[r2SCAN] Cs₂AgMgF₆ (P4/mmm, tetragonal): Cs-site Vzz = 2.64 ×10²¹ V/m², electric field gradient asymmetry η at the cesium nucleus = 0.00, magnitude of the Cs quadrupole coupling constant = 0.219 MHz, highest nuclear quadrupole resonance frequency of cesium = 0.047 MHz, Ag-site Vzz = -16.8 ×10²¹ V/m², electric field gradient asymmetry η at the silver nucleus = 0.00